1. WMoTe3Se, sheet: rev-vdW-DF2 (remark: doubtful: it includes the strain energy of another functional's geometry) E$_{mix}$ (reference: WMoSe$_4$ and WMoTe$_4$ sheets of the same type) 13.20 meV/atom